hybrid DFT (HSE06) predicts that an O atom (bonded to 2 Si at 1.64 to 1.66 Å with an angle of 143°; 3.0 Å from the defect's centre; 1.0 Å into the amorphous SiO2 from the Si/SiO2 interface at the channel's upper face) at a Si dangling bond (backed by three Si) (charge +1; 1.1 Å into the Si from the Si/SiO2 interface at the channel's upper face) in a stack of HfO2/SiO2 on Si(001) (model 2) (remark: one small model of the interface) has a ground-state intrinsic atomic orbital charge q$_{IAO}$ of O of -0.89 e.

RPBE on r²SCAN geometries predicts that the coherent (111) twin boundary in Pt (Fm$\bar{3}$m, cubic) (remark: not checked against measurements) has a planar fault energy of 136 mJ/m².

ωB97M-V//ωB97X-D3(BJ) predicts that gaseous MnO3 (name: manganese trioxide) (remark: not checked against measurements) has an EA_vert of 3.76 eV and an EA (adiabatic) of 3.81 eV.

HSE06 on r²SCAN geometries gives a Zn atom (bonded to 4 O; 3.64 Å from the defect) at an O vacancy (charge +2; the missing O was bonded to 1 In and 2 Zn; nearest metals In at 2.2 Å, Zn at 2.4 Å, Zn at 2.5 Å, Ga at 2.7 Å and Ga at 2.8 Å) in amorphous InGaZnO4 (remark: such values missed their lab check; a learned potential made the glass) a ⁶⁷Zn quadrupole coupling constant (C_Q) of -29.7 MHz.

r²SCAN+rVV10 predicts that an adsorbed Ag3 cluster on otherwise adsorbate-free wurtzite ZnO(10$\bar{1}$0) (lowest-energy flat-lying configuration) has a d$_{min}$(Ag-Ag) in the cluster of 2.69 Å, a shortest distance to a surface O atom of 2.30 Å, a Bader charge transfer from the cluster to the support (positive when the cluster loses electrons) of 0.42 e, a net spin magnetization of the cluster by Hirshfeld partitioning of 0.5 μ_B and a cluster–support adhesion energy, E$_{adh}$ (gas-phase cluster fixed in the adsorbed geometry as reference, positive for binding) of 3.42 eV.

harmonic transition-state theory on r²SCAN+rVV10//rev-vdW-DF2 predicts that the reaction SiF2I* → SiFI* + F* on Ni-terminated δ-Ni2Si(100) (axes b < a < c) (remark: the same calculation in rev-vdW-DF2 missed its lab check on barriers; a bond is so stretched that an adsorbate may be little more than its pieces) has a log10 k$_{fwd}$ (s⁻¹) at 200 °C of -1.8, a log10 k$_{fwd}$ (s⁻¹) at 300 °C of 0.8 and a log10 k$_{fwd}$ (s⁻¹) at 400 °C of 2.5.

rev-vdW-DF2 on r²SCAN+rVV10 geometries gives the reaction Si-O + HCl → Si-Cl + H-O of one molecule with one Si-O bond in OSG network (SiCOH) of composition Si$_{32}$C$_{16}$O$_{48}$H$_{32}$ whose bridging units are 25% CH$_2$ (at one 1.63 Å bond selected for a low product energy, attacked Si coordinated by 3 O and 1 C, leaving O by 2 Si, Si–O–Si angle 148°) (remark: the same calculation in r2SCAN+rVV10 missed its lab check on reaction energies; the glass is a bond-switching model) a ΔE$_r$ with respect to the isolated gas molecule and the empty glass host (exothermic if < 0) of 0.12 eV.

DD-r²SCAN gives an O vacancy defect paired with an Y vacancy defect in C-type Y$_2$O$_3$ (lowest formation energy configuration for each q) (remark: a doubtful electronic state; not checked against measurements) an E(2−/3−) - E$_{VBM}$ of 6.24 eV, a pressure derivative of the (-2/-3) level position above the valence-band maximum of 23 meV/GPa and a d(E$_C$ − E$_T$)/dp, -2/-3 level of 6 meV/GPa.

ωB97M-V//ωB97X-D3(BJ) predicts that the gas-phase ion-pair dissociation e⁻ + CoCl$_3$ → CoCl$_2$⁺ + Cl⁻ + e⁻ (remark: not checked against measurements) has a minimum energy thermochemically required for the reaction at 0 K of 8.84 eV.

r²SCAN+rVV10 gives SiH$_3$Cl on the bare TiN(100) surface (0.86 intact molecules per nm²) (remark: the program warned about an electronic state; at best metastable, as a reacted form is lower in r2SCAN+rVV10) a net Bader charge of the adsorbate of -0.03 e and an adsorbate-induced work-function shift, Δφ of 1.16 eV.

DFT (r2SCAN) gives cleavage along a (111) plane decorated with H interstitials in Ge (Fd$\bar{3}$m, cubic) (14.31 H nm⁻² = 2 H per 2D primitive cell, cell charge q = 0, layer spacing d = 2.46 Å at the cut, H-bearing surface relaxed after cleavage) (remark: may be a surface state) an ionization potential (IP) of the highest occupied state for the H-decorated surface of 4.47 eV.

transition-state theory on rev-vdW-DF2//r²SCAN+rVV10 predicts that MoCl5 adsorbed on a full inhibitor layer of trimethoxy(propyl)silane (bound by Si(nPr)(OMe)3 → SiC5H13O2* + CH3O*; 1.3 per nm²) on bare TiSi$_2$(001) in the C54 phase (1.57 nm² surface unit cell) (remark: not checked against measurements; its electronic state is in doubt; the inhibitors move aside, over an unknown barrier; the slab has a lower form; with estimated vibrations) has an activation energy for molecular desorption from the Arrhenius equation at 400 °C of 4.91 eV, a base-10 logarithm of the rate constant for desorption of the intact molecule in s⁻¹ at 250 °C of -27.9, a base-10 logarithm of the rate constant for desorption of the intact molecule in s⁻¹ at 400 °C of -17.4 and a base-10 logarithm of the rate constant for desorption of the intact molecule in s⁻¹ at 550 °C of -10.7.